{"formula": "InGaZnO₄ (amorphous, quench rate = 270 K/ps)", "case": "In atom (neighbours O at 2.12, 2.14, 2.16, 2.17 and 2.17 Å; nearest metal In at 3.02 Å), defect-free quenched configuration #2", "xc": "r2SCAN", "remark": "not checked against measurements; a learned potential made the glass", "initial-state chemical shift of the In 1s binding energy from its mean in the defect-free film [eV]": 0.25}